DFT results

HfZr3Pb2As2 [P-3m1], P-3m1 order with 17% unlike pairs by PET-OMat-S (machine-learned potential) → energy of formation -0.63 eV/atom
Ti$_{2}$NbCu$_{3}$ [Amm2] by PET-OMat-S (machine-learned potential) → energy of formation 0.08 eV/atom
Sn$_{2}$Ta$_{2}$O$_{7}$ [C2/m] by DFT (LDA) → energy of formation -2.66 eV/atom
Ca2Ni3CuSnSi [P3m1] by DFT-PBEsol → energy of formation -0.37 eV/atom
SnInScTe$_{4}$, 2D sheet by DFT-r2SCAN → energy of formation -0.68 eV/atom
TiPt$_{6}$Ge$_{6}$ [P6/mmm] by DFT-PBEsol → energy of formation -0.24 eV/atom
B2NP [Pmma] by RPA@r²SCAN → energy of formation -0.26 eV/atom
GaBP$_{2}$ [P$\bar{4}$m2] by MACE-MPA-0 (machine-learned potential) → energy of formation -0.18 eV/atom
WPd [P4/nmm] by SCAN → energy of formation 0.15 eV/atom
Zr$_{6}$AgAu [Pm$\bar{3}$] by PET-MAD-S 1.6 (machine-learned potential) → energy of formation -0.19 eV/atom
Ag$_{8}$InSn$_{2}$ [C2/m] by rev-vdW-DF2 (remark: doubtful: it includes the strain energy of another functional's geometry) → energy of formation 0.00 eV/atom
TiPtO4 [C2/m] by SCAN+rVV10 → energy of formation -1.93 eV/atom
KSrGeO$_{3}$F [P$\bar{6}$m2] by DFT-PBEsol → energy of formation -2.21 eV/atom
Mn$_{2}$Fe$_{3}$In$_{3}$ [Pmmm] by DFT-PBEsol (remark: doubtful: it relaxed to a cell whose proportions differ from the given one's by over 8%) → energy of formation 0.23 eV/atom
ScPb$_{2}$NbO$_{6}$ [Amm2] by DFT-PBEsol → energy of formation -2.39 eV/atom
ZrSeTe [P2$_{1}$/m] by HSE06+D3(BJ) (remark: doubtful: it includes the strain energy of another functional's geometry) → energy of formation -1.27 eV/atom
Pt$_{3}$PdSe$_{8}$ [R$\bar{3}$m] by PET-OMAD-S (machine-learned potential) (remark: doubtful: it includes the strain energy of another functional's geometry) → energy of formation -0.36 eV/atom
Zr$_{2}$Pd$_{7}$ [C2/m] by DFT-r2SCAN (remark: doubtful: it includes the strain energy of another functional's geometry) → energy of formation -0.58 eV/atom
Ni$_{5}$SnSb [P4/mmm] by optPBE-vdW → energy of formation -0.11 eV/atom
SrB$_{2}$S$_{4}$ [I4/m] by DFT-PBEsol → energy of formation -0.95 eV/atom
BaCuSn$_{2}$ [Cmcm] by DFT-r2SCAN → energy of formation -0.50 eV/atom
Cd3AlGa2Bi3Te3 [Cc] by DFT-r2SCAN → energy of formation -0.27 eV/atom
ZrSn$_{3}$SSe$_{7}$ [P3m1] by r²SCAN+D3(BJ)-ATM+SOC → energy of formation -0.73 eV/atom
AlHBrI [P$\bar{3}$m1] by HSE06+D3(BJ) → energy of formation -0.38 eV/atom